First-principles data

compound & space group & theory & heat of formation [eV atom⁻¹] \\
\hline
Ba2SbO5 & Pnma & r2SCAN & -2.2 \\
MoCrAl2B2 & No. 38 & r2SCAN & -0.4 \\